First-principles data

K2MnPt3Se6 (R-3m, no. 166) by r2SCAN+rVV10 => theoretical band gap 0.56 eV
Ra2BaBr6 (I4/mmm) by HSE06 hybrid DFT => theoretical band gap 5.57 eV
NH4SnI5 (R3m, no. 160), non-spin-polarized by r2SCAN meta-GGA => theoretical band gap 1.21 eV
TlAl2ClF6 (P4bm, no. 100) by r2SCAN meta-GGA => theoretical band gap 4.45 eV
AgVF7 (P21, no. 4) by r2SCAN+U => theoretical band gap 0.00 eV
LiYPb (F-43m, no. 216) by HSE06 hybrid DFT => theoretical band gap 0.00 eV
Hf3Rh4Ge4 (Immm) by r2SCAN meta-GGA => theoretical band gap 0.00 eV
NbReO6 (P4mm, no. 99) by HSE06 hybrid DFT => theoretical band gap 1.51 eV